Simulation summary

Calculations on ScPdGa (Pnma) with SevenNet-l3i5 (machine-learned potential) yield a compression modulus of 103 GPa.

With r2SCAN, we obtain for Hf2In2C (R-3m) a compression modulus of 112 GPa.